Computed values

Formula; Case; Functional; Remark; Result
Cl adsorbed on clean Si(100)-p(2×2) with tilted dimers, 3.4 atoms/nm²; reaction HCl(g) → Cl(surface) + 1/2 H2(g), surface unit cell of 1.18 nm²; r²SCAN+rVV10; this method missed its lab check on metals; cumulative average reaction energy up to this coverage, starting from zero -1.87 eV
Al(110) surface carrying 6.7 adsorbed bromine atoms per nm², with no termination before adsorption; reaction 1/2 Br2(g) → Br(surface), surface unit cell of 0.90 nm²; RPBE//r²SCAN+rVV10; r2SCAN+rVV10 missed its lab check; "cumulative average reaction energy up to this coverage, starting from zero -1.62 eV; ΔE_r averaged over the coverage interval starting at 4.4 nm⁻² and ending at this coverage -1.48 eV"